bare Ru(0001), surface Ru atom (bonded to 9 Ru, and to Si of the adsorbate; level with the adsorbate-free surface's top heavy atom) beside reacted SiMe3Cl (split into C3H9Si (on Ru) and Cl (on Ru)), coverage 0.99 per nm²
functional: r2SCAN ΔSCF on r2SCAN+rVV10 geometries
remark: its lab check passed, but had no case like this; other products may be lower
Ru 3d5/2 core-level binding energy relative to EF (calibrated against one experimental peak): 279.55 eV
ruthenium 3d5/2 core-electron binding energy shift (ΔCEBE) from the same level in the substrate: -0.44 eV
initial-state term of ΔEB(Ru 3d5/2) relative to the substrate line: -0.41 eV
final-state term of ΔEB(Ru 3d5/2) relative to the substrate peak: -0.03 eV